DFT-r2SCAN gives Yb5Ni4Ge10 in P4/mbm a principal component of the electric field gradient at the nickel site of -3.00 ×10²¹ V/m², an asymmetry parameter η of the Ni EFG tensor of 0.39, an absolute value of the nuclear quadrupole coupling constant of nickel of 11.8 MHz and a frequency of the uppermost Ni NQR line of 6.02 MHz.

DFT-r2SCAN predicts that Sc3Fe4Ge2Si2 in Immm has a principal component of the electric field gradient at the iron site of -5.08 ×10²¹ V/m², an asymmetry parameter η of the Fe EFG tensor of 0.23, a principal component of the electric field gradient at the germanium site of 9.70 ×10²¹ V/m², an asymmetry parameter η of the Ge EFG tensor of 0.25, an absolute value of the nuclear quadrupole coupling constant of germanium of 46.0 MHz and a frequency of the uppermost Ge NQR line of 7.62 MHz.

DFT-r2SCAN gives KCm2F8 in C2/m a principal component of the electric field gradient at the potassium site of -0.42 ×10²¹ V/m², an asymmetry parameter η of the K EFG tensor of 0.74, an absolute value of the nuclear quadrupole coupling constant of potassium of 0.617 MHz and a frequency of the uppermost K NQR line of 0.335 MHz.

r2SCAN+rVV10 predicts that trigonal NdCeGeCl₂ in P3m1 has a principal component of the electric field gradient at the germanium site of -1.24 ×10²¹ V/m², an asymmetry parameter η of the Ge EFG tensor of 0.03, an absolute value of the nuclear quadrupole coupling constant of germanium of 5.90 MHz and a frequency of the uppermost Ge NQR line of 0.983 MHz.

DFT-r2SCAN gives hexagonal Ga₂Au₃Ca in P6₃/mmc a principal component of the electric field gradient at the calcium site of -0.51 ×10²¹ V/m², an asymmetry parameter η of the Ca EFG tensor of 0.00, an absolute value of the nuclear quadrupole coupling constant of calcium of 0.503 MHz, a frequency of the uppermost Ca NQR line of 0.108 MHz, a principal component of the electric field gradient at the gallium site of 7.27 ×10²¹ V/m² and an asymmetry parameter η of the Ga EFG tensor of 0.00.

r2SCAN+U gives AcNiReO6 in P312 a principal component of the electric field gradient at the nickel site of 0.136 ×10²¹ V/m², an asymmetry parameter η of the Ni EFG tensor of 0.00, an absolute value of the nuclear quadrupole coupling constant of nickel of 0.531 MHz, a frequency of the uppermost Ni NQR line of 0.266 MHz, a principal component of the electric field gradient at the actinium site of -9.49 ×10²¹ V/m² and an asymmetry parameter η of the Ac EFG tensor of 0.00.

DFT-r2SCAN gives Ba6Sr2RhPt in Fm-3m a principal component of the electric field gradient at the platinum site of 0.00 ×10²¹ V/m².

DFT-r2SCAN predicts that KCuHfS3 in Cmcm has a principal component of the electric field gradient at the potassium site of 1.10 ×10²¹ V/m², an asymmetry parameter η of the K EFG tensor of 0.85, an absolute value of the nuclear quadrupole coupling constant of potassium of 1.60 MHz, a frequency of the uppermost K NQR line of 0.893 MHz, a principal component of the electric field gradient at the copper site of 0.58 ×10²¹ V/m² and an asymmetry parameter η of the Cu EFG tensor of 0.43.

DFT-r2SCAN predicts that tetragonal PdScY₂O in P4/mmm has a principal component of the electric field gradient at the yttrium site of -0.39 ×10²¹ V/m², an asymmetry parameter η of the Y EFG tensor of 0.69, a principal component of the electric field gradient at the scandium site of -6.12 ×10²¹ V/m², an asymmetry parameter η of the Sc EFG tensor of 0.00, an absolute value of the nuclear quadrupole coupling constant of scandium of 32.6 MHz and a frequency of the uppermost Sc NQR line of 6.98 MHz.

DFT-r2SCAN predicts that orthorhombic AuMgYb in Pnma has a principal component of the electric field gradient at the magnesium site of -0.68 ×10²¹ V/m², an asymmetry parameter η of the Mg EFG tensor of 0.08, an absolute value of the nuclear quadrupole coupling constant of magnesium of 3.28 MHz and a frequency of the uppermost Mg NQR line of 0.984 MHz.

DFT-r2SCAN gives YScZn in P63/mmc a principal component of the electric field gradient at the zinc site of -0.91 ×10²¹ V/m², an asymmetry parameter η of the Zn EFG tensor of 0.00, an absolute value of the nuclear quadrupole coupling constant of zinc of 2.70 MHz and a frequency of the uppermost Zn NQR line of 0.809 MHz.

DFT-r2SCAN predicts that Pt5AlSn in P4/mmm has a principal component of the electric field gradient at the aluminum site of -0.53 ×10²¹ V/m², an asymmetry parameter η of the Al EFG tensor of 0.00, an absolute value of the nuclear quadrupole coupling constant of aluminum of 1.87 MHz, a frequency of the uppermost Al NQR line of 0.562 MHz, a principal component of the electric field gradient at the tin site of -7.45 ×10²¹ V/m² and an asymmetry parameter η of the Sn EFG tensor of 0.00.

r2SCAN+U gives cubic Pd₄Co₃SrO₁₂ in Im3̄ a principal component of the electric field gradient at the strontium site of 0.00 ×10²¹ V/m², a principal component of the electric field gradient at the cobalt site of -6.52 ×10²¹ V/m², an asymmetry parameter η of the Co EFG tensor of 0.20, an absolute value of the nuclear quadrupole coupling constant of cobalt of 66.2 MHz, a frequency of the uppermost Co NQR line of 14.1 MHz and a principal component of the electric field gradient at the oxygen site of -14.4 ×10²¹ V/m².

r2SCAN+U+rVV10 predicts that monoclinic MnTl₂I₂Br₄ in C2/m has a principal component of the electric field gradient at the iodine site of 64.8 ×10²¹ V/m², an asymmetry parameter η of the I EFG tensor of 0.02, an absolute value of the nuclear quadrupole coupling constant of iodine of 1077 MHz, a frequency of the uppermost I NQR line of 323 MHz, a principal component of the electric field gradient at the bromine site of 29.4 ×10²¹ V/m² and an asymmetry parameter η of the Br EFG tensor of 0.01.

DFT-r2SCAN gives monoclinic Sn₃In in P2₁/m a principal component of the electric field gradient at the indium site of -2.61 ×10²¹ V/m², an asymmetry parameter η of the In EFG tensor of 0.05, an absolute value of the nuclear quadrupole coupling constant of indium of 48.8 MHz and a frequency of the uppermost In NQR line of 8.13 MHz.

DFT-r2SCAN predicts that tetragonal Sn₂MgSc₂ in P4/mbm has a principal component of the electric field gradient at the scandium site of 1.44 ×10²¹ V/m², an asymmetry parameter η of the Sc EFG tensor of 0.32, an absolute value of the nuclear quadrupole coupling constant of scandium of 7.64 MHz, a frequency of the uppermost Sc NQR line of 1.62 MHz, a principal component of the electric field gradient at the magnesium site of 0.06 ×10²¹ V/m² and an asymmetry parameter η of the Mg EFG tensor of 0.00.

r2SCAN+rVV10 predicts that cubic VAg₃KSe₄ in P4̄3m has a principal component of the electric field gradient at the vanadium site of 7.13 ×10²¹ V/m², an asymmetry parameter η of the V EFG tensor of 0.00, an absolute value of the nuclear quadrupole coupling constant of vanadium of 8.96 MHz, a frequency of the uppermost V NQR line of 1.92 MHz, a principal component of the electric field gradient at the selenium site of 5.42 ×10²¹ V/m² and an asymmetry parameter η of the Se EFG tensor of 0.85.

r2SCAN+rVV10 gives orthorhombic MnBa₂Te₃ in Pnma a principal component of the electric field gradient at the manganese site of -1.10 ×10²¹ V/m², an asymmetry parameter η of the Mn EFG tensor of 0.36, an absolute value of the nuclear quadrupole coupling constant of manganese of 8.77 MHz and a frequency of the uppermost Mn NQR line of 2.57 MHz.

DFT-r2SCAN gives trigonal GaPbKF₆ in P312 a principal component of the electric field gradient at the gallium site of 0.93 ×10²¹ V/m², an asymmetry parameter η of the Ga EFG tensor of 0.00, an absolute value of the nuclear quadrupole coupling constant of gallium of 3.86 MHz, a frequency of the uppermost Ga NQR line of 1.93 MHz, a principal component of the electric field gradient at the fluorine site of 8.11 ×10²¹ V/m² and an asymmetry parameter η of the F EFG tensor of 0.46.

r2SCAN+rVV10 gives tetragonal In₂BiTe₄ in P4/nnc a principal component of the electric field gradient at the bismuth site of -58.1 ×10²¹ V/m², an asymmetry parameter η of the Bi EFG tensor of 0.00, an absolute value of the nuclear quadrupole coupling constant of bismuth of 593 MHz, a frequency of the uppermost Bi NQR line of 98.8 MHz, a principal component of the electric field gradient at the tellurium site of -18.0 ×10²¹ V/m² and an asymmetry parameter η of the Te EFG tensor of 0.35.

DFT-r2SCAN predicts that Mo3Al2C in P4132 has a principal component of the electric field gradient at the molybdenum site of -12.7 ×10²¹ V/m², an asymmetry parameter η of the Mo EFG tensor of 0.87, an absolute value of the nuclear quadrupole coupling constant of molybdenum of 6.75 MHz, a frequency of the uppermost Mo NQR line of 1.82 MHz, a principal component of the electric field gradient at the aluminum site of -0.79 ×10²¹ V/m² and an asymmetry parameter η of the Al EFG tensor of 0.00.

r2SCAN+rVV10 gives rhombohedral MgTl₃K₃Br₈ in R3̄m a principal component of the electric field gradient at the potassium site of 1.20 ×10²¹ V/m², an asymmetry parameter η of the K EFG tensor of 0.54, an absolute value of the nuclear quadrupole coupling constant of potassium of 1.75 MHz, a frequency of the uppermost K NQR line of 0.916 MHz, a principal component of the electric field gradient at the thallium site of 6.54 ×10²¹ V/m² and an asymmetry parameter η of the Tl EFG tensor of 0.63.

DFT-r2SCAN predicts that monoclinic TaTiMg₂N₄ in P2/m has a principal component of the electric field gradient at the titanium site of -1.10 ×10²¹ V/m², an asymmetry parameter η of the Ti EFG tensor of 0.51, an absolute value of the nuclear quadrupole coupling constant of titanium of 6.57 MHz, a frequency of the uppermost Ti NQR line of 1.37 MHz, a principal component of the electric field gradient at the tantalum site of -5.28 ×10²¹ V/m² and an asymmetry parameter η of the Ta EFG tensor of 0.75.

r2SCAN+U predicts that monoclinic ScCoF₅ in C2/c has a principal component of the electric field gradient at the cobalt site of 7.28 ×10²¹ V/m², an asymmetry parameter η of the Co EFG tensor of 0.83, an absolute value of the nuclear quadrupole coupling constant of cobalt of 73.9 MHz, a frequency of the uppermost Co NQR line of 14.7 MHz, a principal component of the electric field gradient at the scandium site of 4.12 ×10²¹ V/m² and an asymmetry parameter η of the Sc EFG tensor of 0.32.

r2SCAN+rVV10 gives orthorhombic Sn₂In₂KCl₇ in Imm2 a principal component of the electric field gradient at the potassium site of -0.77 ×10²¹ V/m², an asymmetry parameter η of the K EFG tensor of 0.32, an absolute value of the nuclear quadrupole coupling constant of potassium of 1.13 MHz, a frequency of the uppermost K NQR line of 0.572 MHz, a principal component of the electric field gradient at the indium site of -6.66 ×10²¹ V/m² and an asymmetry parameter η of the In EFG tensor of 0.22.

DFT-r2SCAN predicts that YAlGeO5 in Pbam has a principal component of the electric field gradient at the yttrium site of 6.74 ×10²¹ V/m², an asymmetry parameter η of the Y EFG tensor of 0.83, a principal component of the electric field gradient at the aluminum site of 1.09 ×10²¹ V/m², an asymmetry parameter η of the Al EFG tensor of 0.53, an absolute value of the nuclear quadrupole coupling constant of aluminum of 3.87 MHz and a frequency of the uppermost Al NQR line of 1.11 MHz.

r2SCAN+rVV10 predicts that trigonal Ga₂CuKCl₈ in P3̄ has a principal component of the electric field gradient at the potassium site of -0.042 ×10²¹ V/m², an asymmetry parameter η of the K EFG tensor of 0.00, an absolute value of the nuclear quadrupole coupling constant of potassium of 0.061 MHz, a frequency of the uppermost K NQR line of 0.031 MHz, a principal component of the electric field gradient at the copper site of -0.66 ×10²¹ V/m² and an asymmetry parameter η of the Cu EFG tensor of 0.00.

r2SCAN+rVV10 gives trigonal zinc indium selenide (ZnIn₂Se₄) in P3m1 a principal component of the electric field gradient at the zinc site of 7.05 ×10²¹ V/m², an asymmetry parameter η of the Zn EFG tensor of 0.00, an absolute value of the nuclear quadrupole coupling constant of zinc of 20.8 MHz and a frequency of the uppermost Zn NQR line of 6.24 MHz.

r2SCAN+rVV10 predicts that tetragonal potassium μ-oxo-bis(pentachlororuthenate(IV)) (K₄Ru₂OCl₁₀) in I4/mmm has a principal component of the electric field gradient at the ruthenium site of 7.78 ×10²¹ V/m², an asymmetry parameter η of the Ru EFG tensor of 0.00, an absolute value of the nuclear quadrupole coupling constant of ruthenium of 86.5 MHz, a frequency of the uppermost Ru NQR line of 26.0 MHz, a principal component of the electric field gradient at the oxygen site of -1.32 ×10²¹ V/m² and an asymmetry parameter η of the O EFG tensor of 0.00.

r2SCAN+rVV10 predicts that Tc2O3Cl4 in C2/m has a principal component of the electric field gradient at the technetium site of -12.1 ×10²¹ V/m², an asymmetry parameter η of the Tc EFG tensor of 0.51, an absolute value of the nuclear quadrupole coupling constant of technetium of 37.8 MHz and a frequency of the uppermost Tc NQR line of 6.17 MHz.

DFT-r2SCAN gives Ba2In3Al5 in P-4m2 a principal component of the electric field gradient at the barium site of 3.12 ×10²¹ V/m², an asymmetry parameter η of the Ba EFG tensor of 0.14, an absolute value of the nuclear quadrupole coupling constant of barium of 17.8 MHz and a frequency of the uppermost Ba NQR line of 8.94 MHz.

DFT-r2SCAN gives MgGa4O7 in C2/c a principal component of the electric field gradient at the magnesium site of -0.61 ×10²¹ V/m², an asymmetry parameter η of the Mg EFG tensor of 0.68, an absolute value of the nuclear quadrupole coupling constant of magnesium of 2.93 MHz and a frequency of the uppermost Mg NQR line of 0.817 MHz.